| Formula | Case | Theory | Remark | Result |
|---|---|---|---|---|
| amorphous SiO2 with 4.1 OH per nm² | reaction O-H* + HfCl4 → O-HfCl3* + HCl at a full inhibitor layer of (tert-butyl)(dimethylamino)dimethylsilane (bound by SiMe2(tBu)(NMe2) + H* → SiC6H15* + C2H7N; 2.1 per nm²), 1.45 nm² cell, gas at 10 Pa | transition-state theory on HSE06-D3(BJ)//r2SCAN+rVV10 | not checked against measurements; one patch of a glass that a learned potential made; the slab has a lower form; with estimated vibrations | log10 of the net rate per site in s⁻¹, ignoring competing reactions (150 °C) -0.4; log10 of the net rate per site in s⁻¹, ignoring competing reactions (250 °C) -0.5; log10 of the net rate per site in s⁻¹, ignoring competing reactions (350 °C) -0.5 |
| bare copper(111) | reaction TiI4 → TiI3* + I* at a full inhibitor layer of aniline (bound by aniline → C6H6N* + ½ H2; 5.4 per nm²), less one molecule per cell,, supercell area 1.48 nm², p_gas = 10 Pa | transition-state theory on r2SCAN+rVV10 | not checked against measurements; the product can fall back, so it assumes a further step that takes 1 s; with estimated vibrations | log10 of the net rate per site in s⁻¹, ignoring competing reactions (250 °C) -6.4; log10 of the net rate per site in s⁻¹, ignoring competing reactions (400 °C) -7.8; log10 of the net rate per site in s⁻¹, ignoring competing reactions (550 °C) -8.7 |
| amorphous HfO2 with 6.7 OH per nm² | reaction O-[C6H12BO2]* + Hf(NMe2)4 → O-Hf(NMe2)3* + [C6H12BO2]NMe2 (Hf(NMe2)4 = tetrakis(dimethylamido)hafnium) at a full inhibitor layer of pinacolborane (bound by HBpin + H* → BC6H12O2* + H2; 3.3 per nm²), less one molecule per cell,, 1.19 nm² cell, gas at 10 Pa | transition-state theory on HSE06-D3(BJ)//r2SCAN+rVV10 | not checked against measurements; from a constrained structure, not a true saddle; one patch of a glass that a learned potential made; the true top may be higher; with estimated vibrations | log10 of the net rate per site in s⁻¹, ignoring competing reactions (150 °C) -15.9; log10 of the net rate per site in s⁻¹, ignoring competing reactions (250 °C) -14.4; log10 of the net rate per site in s⁻¹, ignoring competing reactions (350 °C) -13.3 |
| a-Si2N2O with NH2, OH and NH surface densities of 1.7, 3.4 and 3.4 nm⁻² | reaction Mo(PhEt)2 → Mo(PhEt)* + PhEt (Mo(PhEt)2 = bis(ethylbenzene)molybdenum), supercell area 1.18 nm², p_gas = 10 Pa | transition-state theory on optB88-vdW//r2SCAN+rVV10 | r2SCAN+rVV10 missed its lab check on sticking probabilities; a lower path may exist; a spin crossing wasn't calculated; a structure isn't fully relaxed; crowded by its periodic images; its edge-sharing tetrahedra may be unusually reactive; its electronic state is in doubt; one patch of a glass that a learned potential made; the adsorbed product is no minimum; the products lie above the transition state; the saddle may be that of another motion; the slab has a lower form; with estimated vibrations | log10 of the net rate per site in s⁻¹, ignoring competing reactions (150 °C) -22.3; log10 of the net rate per site in s⁻¹, ignoring competing reactions (250 °C) -18.4; log10 of the net rate per site in s⁻¹, ignoring competing reactions (350 °C) -15.8; log10 of the net rate per site in s⁻¹, ignoring competing reactions (450 °C) -13.8 |
| bare tungsten(110) | reaction MoCl5 → MoCl5* (between the inhibitors) at a full inhibitor layer of C6H6 (bound by C6H6 → C6H5* + ½ H2; 2.7 per nm²), supercell area 1.48 nm², p_gas = 10 Pa | transition-state theory on rev-vdW-DF2//r2SCAN+rVV10 | not checked against measurements; each molecule is taken to wait as the bound ion; from a constrained structure, not a true saddle; the adsorbed precursor is ionized, so this holds only at about one per cell; the inhibitors move aside, over an unknown barrier; the product can fall back, so it assumes a further step that takes 1 s; the top may be a constrained point on the way into the layer; the top may be too high; with estimated vibrations | log10 of the net rate per site in s⁻¹, ignoring competing reactions (250 °C) -1.2 |
| wurtzite CoO(0001) with 5.7 bridging OH per nm² (a model of cobalt's native oxide) | reaction MoCl5 → MoCl4* + Cl* at a full inhibitor layer of butanethiol (bound by BuSH + OH* → C4H9S* + H2O; 5.7 per nm²), 1.40 nm² cell, gas at 10 Pa | transition-state theory on optB88-vdW//r2SCAN+rVV10 | not checked against measurements; a higher saddle may lie on the way; a surface atom is drawn up, over an unknown barrier; from a constrained structure, not a true saddle; its electronic state is in doubt; other bonds change too; the inhibitors move aside, over an unknown barrier; the product can fall back, so it assumes a further step that takes 1 s; the top is only an upper limit; the top may be a constrained point on the way into the layer; this method nearly closes the oxide's gap; with estimated vibrations | log10 of the net rate per site in s⁻¹, ignoring competing reactions (250 °C) -16.0 |
| Si0.5Ge0.5(100)-2×1 surface with one hydrogen atom bonded to each end of every dimer | reaction Ge-H* + MoO2Cl2 → Ge-MoO2Cl* + HCl, supercell area 1.22 nm², p_gas = 10 Pa | transition-state theory on optB88-vdW//r2SCAN+rVV10 | r2SCAN+rVV10 missed its lab check on sticking probabilities; one random arrangement of the alloy; with estimated vibrations | log10 of the net rate per site in s⁻¹, ignoring competing reactions (150 °C) -7.1; log10 of the net rate per site in s⁻¹, ignoring competing reactions (250 °C) -5.7; log10 of the net rate per site in s⁻¹, ignoring competing reactions (350 °C) -4.7; log10 of the net rate per site in s⁻¹, ignoring competing reactions (450 °C) -4.0 |
| TiN(111), with a full layer of F in the places of the next N | reaction F* + Hf(NMe2)4 → NMe2* + HfF(NMe2)3 (Hf(NMe2)4 = tetrakis(dimethylamido)hafnium), 0.93 nm² cell, gas at 10 Pa | transition-state theory on rev-vdW-DF2//r2SCAN+rVV10 | this method missed its lab check on sticking probabilities; crowded by its periodic images; the product isn't quite the equation's; the saddle may be that of another motion | log10 of the net rate per site in s⁻¹, ignoring competing reactions (150 °C) -21.2; log10 of the net rate per site in s⁻¹, ignoring competing reactions (250 °C) -18.2; log10 of the net rate per site in s⁻¹, ignoring competing reactions (350 °C) -16.1; log10 of the net rate per site in s⁻¹, ignoring competing reactions (450 °C) -14.6 |
| amorphous WO3 with 4.1 OH per nm² (a model of tungsten's native oxide), carrying the product of Mo(PhEt)2 → Mo(PhEt)* + PhEt | reaction Mo(PhEt)* + H2 → MoH(PhEt·H)*, supercell area 1.46 nm², p_gas = 10 Pa | transition-state theory on optB88-vdW//r2SCAN+rVV10 | not checked against measurements; a higher saddle may lie on the way; a lower path may exist; one patch of a glass that a learned potential made; the precursor's own reaction is doubtful; the product can fall back, so it assumes a further step that takes 1 s; with estimated vibrations | log10 of the net rate per site in s⁻¹, ignoring competing reactions (150 °C) -11.5; log10 of the net rate per site in s⁻¹, ignoring competing reactions (250 °C) -11.3; log10 of the net rate per site in s⁻¹, ignoring competing reactions (350 °C) -11.1; log10 of the net rate per site in s⁻¹, ignoring competing reactions (450 °C) -11.0 |
| bare Ru(0001) | reaction [C8H17S]* + Hf(NMe2)4 → NMe2* + [C8H17S]Hf(NMe2)3 (Hf(NMe2)4 = tetrakis(dimethylamido)hafnium) at a full inhibitor layer of 1-octanethiol (bound by OctSH → C8H17S* + ½ H2; 5.7 per nm²), less one molecule per cell,, 1.57 nm² cell, gas at 10 Pa | transition-state theory on r2SCAN+rVV10 | not checked against measurements; from a constrained structure, not a true saddle; the final products' energy is unknown; the reference layer relaxed to a lower form; with estimated vibrations | log10 of the net rate per site in s⁻¹, ignoring competing reactions (150 °C) -51.9; log10 of the net rate per site in s⁻¹, ignoring competing reactions (250 °C) -43.3; log10 of the net rate per site in s⁻¹, ignoring competing reactions (350 °C) -37.4 |
| bare cobalt(0001) | reaction HfCp2Cl2 → C10H9Cl2Hf* + H* (by C-H scission; HfCp2Cl2 = dichlorobis(cyclopentadienyl)hafnium), supercell area 0.84 nm², p_gas = 10 Pa | transition-state theory on optB88-vdW//r2SCAN+rVV10 | r2SCAN+rVV10 missed its lab check on sticking probabilities; assumes that the H is carried off; crowded by its periodic images; the adsorbed molecule has a nearly broken bond; with estimated vibrations | log10 of the net rate per site in s⁻¹, ignoring competing reactions (150 °C) 2.4; log10 of the net rate per site in s⁻¹, ignoring competing reactions (250 °C) 3.8; log10 of the net rate per site in s⁻¹, ignoring competing reactions (350 °C) 3.9; log10 of the net rate per site in s⁻¹, ignoring competing reactions (450 °C) 3.4 |
| amorphous Al2O3 with 7.2 OH per nm² | reaction O-[C4H11Si]* + MoO2Cl2 → O-MoOCl2(O[C4H11Si])* at a full inhibitor layer of butylsilane (bound by SiH3(nBu) + H* → SiC4H11* + H2; 2.7 per nm²), 1.11 nm² cell, gas at 10 Pa | transition-state theory on r2SCAN+rVV10 | not checked against measurements; from a constrained structure, not a true saddle; one patch of a glass that a learned potential made; the product can fall back, so it assumes a further step that takes 1 s; the slab has a lower form; with estimated vibrations | log10 of the net rate per site in s⁻¹, ignoring competing reactions (250 °C) -3.9; log10 of the net rate per site in s⁻¹, ignoring competing reactions (400 °C) -6.2; log10 of the net rate per site in s⁻¹, ignoring competing reactions (550 °C) -7.7 |
| amorphous Si3N4 with 4.3 NH2 and 4.3 NH per nm², carrying the product of CoCp(CO)2 → Co(C5H5)(CO)* + CO | reaction Co(C5H5)(CO)* + H2 → Co(C5H5)(CO)(H2) (which leaves the surface, with the co-reactant's H-H bond parted), supercell area 1.16 nm², p_gas = 10 Pa | transition-state theory on r2SCAN+rVV10 | not checked against measurements; a lower path may exist; a spin crossing wasn't calculated; a structure isn't fully relaxed; its edge-sharing tetrahedra may be unusually reactive; its electronic state is in doubt; one patch of a glass that a learned potential made; the precursor's own reaction is doubtful; the slab has a lower form | log10 of the net rate per site in s⁻¹, ignoring competing reactions (150 °C) -6.4; log10 of the net rate per site in s⁻¹, ignoring competing reactions (250 °C) -4.4; log10 of the net rate per site in s⁻¹, ignoring competing reactions (350 °C) -3.0; log10 of the net rate per site in s⁻¹, ignoring competing reactions (450 °C) -1.9 |
| amorphous MoO3 with 4.1 OH per nm² (a model of molybdenum's native oxide) | reaction O-H* + HfCl4 → O-HfCl3* + HCl at a full inhibitor layer of bis(dimethylamino)dimethylsilane (bound by SiMe2(NMe2)2 + H* → SiC4H12N* + C2H7N; 2.0 per nm²), less one molecule per cell,, 1.46 nm² cell, gas at 10 Pa | transition-state theory on HSE06-D3(BJ)//r2SCAN+rVV10 | not checked against measurements; an unconfirmed saddle; one patch of a glass that a learned potential made; with estimated vibrations | log10 of the net rate per site in s⁻¹, ignoring competing reactions (150 °C) 4.1; log10 of the net rate per site in s⁻¹, ignoring competing reactions (250 °C) 4.0; log10 of the net rate per site in s⁻¹, ignoring competing reactions (350 °C) 3.7 |
| Si(110) slab with one H adsorbed on each Si atom of the top layer | reaction Si-H* + GeCl4 → Si-Cl* + GeHCl3, supercell area 1.25 nm², p_gas = 10 Pa | transition-state theory on r2SCAN+rVV10 | this method missed its lab check on sticking probabilities | log10 of the net rate per site in s⁻¹, ignoring competing reactions (150 °C) -17.6; log10 of the net rate per site in s⁻¹, ignoring competing reactions (250 °C) -14.2; log10 of the net rate per site in s⁻¹, ignoring competing reactions (350 °C) -11.9; log10 of the net rate per site in s⁻¹, ignoring competing reactions (450 °C) -10.2 |
| bare molybdenum(110) | reaction [C4H9S]* + MoCp2H2 → H* + [C4H9S]MoH(C5H5)2 (MoCp2H2 = bis(cyclopentadienyl)dihydridomolybdenum) at a full inhibitor layer of butanethiol (bound by BuSH → C4H9S* + ½ H2; 5.9 per nm²), supercell area 1.54 nm², p_gas = 10 Pa | transition-state theory on rev-vdW-DF2//r2SCAN+rVV10 | not checked against measurements; a higher saddle may lie on the way; from a constrained structure, not a true saddle; the top may be a constrained point on the way into the layer; with estimated vibrations | log10 of the net rate per site in s⁻¹, ignoring competing reactions (150 °C) -56.8; log10 of the net rate per site in s⁻¹, ignoring competing reactions (250 °C) -46.2; log10 of the net rate per site in s⁻¹, ignoring competing reactions (350 °C) -38.9 |
| clean (001) surface of C54-type TiSi2 | reaction Hf(NMe2)4 → C8H23HfN4* + H* (by C-H scission; Hf(NMe2)4 = tetrakis(dimethylamido)hafnium) at a full inhibitor layer of acetylacetone (enol) (bound by Hacac → C5H7O2* + H*; 2.6 per nm²), supercell area 1.57 nm², p_gas = 10 Pa | transition-state theory on r2SCAN+rVV10 | not checked against measurements; assumes that the H is carried off; other bonds change too; the slab has a lower form; with estimated vibrations | log10 of the net rate per site in s⁻¹, ignoring competing reactions (150 °C) -19.7; log10 of the net rate per site in s⁻¹, ignoring competing reactions (250 °C) -17.4; log10 of the net rate per site in s⁻¹, ignoring competing reactions (350 °C) -15.7 |
| Cu2O(100) with 5.6 bridging OH/nm² (model of native copper oxide) | reaction Si(nPr)(OMe)3 → Si(nPr)(OMe)2* + OMe* (with one of the surface's OH pulled off it and onto the Si in the product's settled form, so that the unit has no bond to the surface; Si(nPr)(OMe)3 = trimethoxy(propyl)silane), supercell area 1.43 nm², p_gas = 10 Pa | transition-state theory on optB88-vdW//r2SCAN+rVV10 | r2SCAN+rVV10 missed its lab check on sticking probabilities; a lower path may exist; a product has no bond to the surface, and might desorb; the product can fall back, so it assumes a further step that takes 1 s; with estimated vibrations | log10 of the net rate per site in s⁻¹, ignoring competing reactions (150 °C) -5.7; log10 of the net rate per site in s⁻¹, ignoring competing reactions (250 °C) -5.8; log10 of the net rate per site in s⁻¹, ignoring competing reactions (350 °C) -7.4; log10 of the net rate per site in s⁻¹, ignoring competing reactions (450 °C) -8.8 |